Task: estimate the PBE result for AlInO3 (C2/m, #12).
Answer: computed E_g (direct) 2.119 eV

Q: What does LDA give for ordered Ge0.125Si0.875 (P-43m, #215)?
A: The computed E_g (direct) is 0.259 eV.

Q: What does PBEsol+D3(BJ) give for PbBeAs2 (R3m, #160) (remark: doubtful: it includes the strain energy of another functional's geometry)?
A: The ΔH_f is 0.2 eV/atom.

Q: What does PET-OMat-S (machine-learned potential) give for PbC3 (P-4m2, #115)?
A: The C11 is 391.2 GPa, the C12 is 80.97 GPa, the C13 is 33.04 GPa, the C33 is 177.0 GPa and the C44 is -16.78 GPa.